We ran PBEsol (partly with r2SCAN force constants) + T-matrix and Boltzmann transport on a La atom occupying a Ge lattice site in zinc-blende GeSi (ordered model, charge -1, La relaxed off the site, like an interstitial beside a vacancy, no free-carrier scattering) (remark: the same calculation in r2SCAN missed its lab check on dopants that give free carriers; from a small supercell, whose images affect the defect strongly; the real, disordered material conducts heat much less well; rough, as an atom is too loosely held to be harmonic) and found that its threshold defect concentration (lowering the lattice thermal conductivity at 300 K by 10%) is 5.4e+17 cm⁻³ and its threshold defect concentration (lowering the lattice thermal conductivity at 300 K by 50%) is 1e+19 cm⁻³.
We ran r2SCAN+rVV10 on the reaction Mo(CO)6 → Mo(CO)5* + CO on fluorine-terminated TiN(111) with fluorine on every site that the next nitrogen layer would occupy (0.93 nm² cell) (remark: this method missed its lab check on barriers; the saddle may be that of another motion) and found that its activation barrier (from the adsorbed state) is 1.59 eV and its transition-state energy (relative to the separated reactants) is 1.16 eV.
We ran transition-state theory on rev-vdW-DF2//r2SCAN+rVV10 on the reaction BuSH → SBu* + H* (by S-H scission; BuSH = butanethiol) on Ru (10-10), bare (0.92 nm² cell, gas at 10 Pa) (remark: this method missed its lab check on sticking probabilities; an upper limit; its electronic state is in doubt; no saddle was found; r2SCAN+rVV10's magnetism here may be an artefact) and found that its log10 of the reaction probability per collision (250 °C) is 0.0.
We ran rev-vdW-DF2 on AlH(acac) adsorbed on Co(0001) (acac: acetylacetonate) (remark: this method missed its lab check) and found that its formation energy (against Al(s), CH4(g), H2O(g) and H2(g)) is 1.96 eV.
When (Zn, Si)-codoped w-GaN with Zn on 16.7% and Si on 16.7% of cation sites (stress-free, one quasi-random Ga32Zn8Si8N48 cell) is calculated with GGA-PBEsol (remark: not checked against measurements), the electromechanical coupling kt² is 1.3 %.
When a Bi atom occupying a Si lattice site in 3C-silicon carbide (F-43m, cubic) (charge +1) is calculated with HSE (remark: from a small supercell, whose images affect the defect strongly), the on-site force constant of Bi (in any direction) is 28.5 eV/Å².
We ran HSE06 on r2SCAN geometries on diamond-structure Ge (Fd-3m) in which Te replaces 0.781% of the atoms (N_Te = 3.4×10²⁰ cm⁻³) (periodic array of neutral dopants, at the undoped r2SCAN lattice, no spin-orbit coupling, conduction band edge taken at L) (remark: not checked against measurements; dopant states pin the Fermi level, so the carrier count is an estimate) and found that its shift of the valence band edge on doping (aligned at the host's cores) is -0.058 eV, its spectral weight kept by the valence band edge is 98 %, its share of the valence band edge on Te is 1.0 %, its shift of the conduction band edge on doping (aligned at the host's cores) is -0.108 eV, its spectral weight kept by the conduction band edge is 91 % and its share of the conduction band edge on Te is 2.1 %.
When the solution-phase oxidation by HO2⁻ of the Si–Sn linkage in SiH2(OH)–SnH3 (a cluster mimicking SiGeSn, with water as solvent) (3 further explicit waters, etchant at 1 mol/L, multistep oxidation) is calculated with ωB97M-V/SMD//B3LYP-D4 (remark: this method missed its lab check), the Gibbs energy barrier at 25 °C (largest rise from the reactants or any minimum reached first) is 39.8 kJ/mol and the log10 of the Eyring rate per bond in s⁻¹ (25 °C, 1 mol/L of etchant) is 5.8.
When polar orthorhombic (Pca21) HfO2 with Sc on 12.5% of the cation sites and compensating vacancies on 3.12% of the O sites (stress-free, one quasi-random Hf28Sc4O62 cell) is calculated with DFT-LDA (remark: not checked against measurements), the lattice constant a is 5.154 Å, the lattice constant b is 4.986 Å and the lattice constant c is 5.008 Å.
We ran r2SCAN+rVV10 on Hf0.5Zr0.5O2:Zn (Pca2₁, 3.12% cation-site substitution, 1.56% of O sites vacant for charge balance) ((111) film at -2% biaxial strain, one quasi-random Zr16Hf15ZnO63 cell, single domain, axis 1 the long one and 3 along the polarization as counted from fluorite) (remark: not checked against measurements) and found that its piezoelectric constant e33 is -1.91 C/m², its piezoelectric constant e31 is -1.25 C/m², its piezoelectric constant e32 is -1.81 C/m², its piezoelectric constant e15 is -0.18 C/m² and its piezoelectric constant e24 is 0.67 C/m².
We ran a collision-limit estimate on CCSD(T)//PBE0-D3(BJ) on the gas-phase reaction WOCl4(NH3) → WOCl4 + NH3 (remark: not checked against measurements) and found that its log10 of an upper bound on the high-pressure rate constant in s⁻¹ (200 °C) is 6.1, its log10 of an upper bound on the high-pressure rate constant in s⁻¹ (300 °C) is 7.9 and its log10 of an upper bound on the high-pressure rate constant in s⁻¹ (400 °C) is 9.1.
We ran r2SCAN+rVV10//rev-vdW-DF2 on the reaction CH2CH* → CH2* + CH* on Mo/N-terminated β-Mo2N(001) (remark: the same calculation in rev-vdW-DF2 missed its lab check) and found that its activation barrier from the adsorbed reactant is 0.80 eV.